Calculated properties

LuScGe$_2$O$_7$ (C2, no. 5) by HSE06 => average distance from the Lu site to its 6 nearest neighbors 2.246 Å
Lu$_6$As$_2$PSb$_3$ (C2/m, no. 12) by PBEsol => average distance from the Lu site to its 6 nearest neighbors 2.889 Å
M'-LuTaO4 (P2/c) by r²SCAN => average distance from the Lu site to its 6 nearest neighbors 2.278 Å
Rb$_2$LuScS$_4$ (P2/m, no. 10) by r²SCAN => average distance from the Lu site to its 6 nearest neighbors 2.695 Å
CaLuLiS3 (C2/m) by r²SCAN => average distance from the Lu site to its 6 nearest neighbors 2.667 Å
LuInSe2 (Cm) by r²SCAN => average distance from the Lu site to its 6 nearest neighbors 2.814 Å
LuAgS$_2$ (C2, no. 5) by r²SCAN => average distance from the Lu site to its 6 nearest neighbors 2.687 Å
Lu4Se5S (Pm) by HSE06 => average distance from the Lu site to its 6 nearest neighbors 2.817 Å